First-principles data

With r2SCAN+rVV10, we obtain for BiSb2S5 (C2/m) a mass per unit volume of 5.07 g/cm^3, an energy relative to competing phases of 62 meV per atom and a cohesive energy (E_coh) of 3.22 eV/atom.

With DFT-r2SCAN, we obtain for Al3C2 (P-3m1) an average volume per atom of 12.1 Å³ per atom.

Calculations on the (0001) surface of V2Fe4BeSi (R-3m) (no spin) with DFT-r2SCAN yield an E_surf of 3.79 J m⁻².

Calculations on RuGdO4 (Pca21) with DFT-HSE06 yield a calculated min. direct gap of 2.10 eV and a calculated E_g (with SOC) of 1.96 eV.

Calculations on In2MnCoO6 (Pm) with r2SCAN+U yield a G-modulus of 69 GPa and a modulus of elasticity of 185 GPa.

With DFT-r2SCAN, we obtain for Zr2BiO2 (I4/mmm) a bulk modulus B of 142 GPa.

Calculations on SiTe3 (Cc) with r2SCAN+rVV10 yield an average volume per atom of 34.4 Å³ per atom.

With DFT-r2SCAN, we obtain for ordered Mg0.25Zn0.75S (P-43m) a formation energy of -1.14 eV/atom.